At the MACE-MPA-0 (machine-learned potential) level, Ti2Pt2SnPb (space group P-4m2) shows a volume of 21 Å³/atom.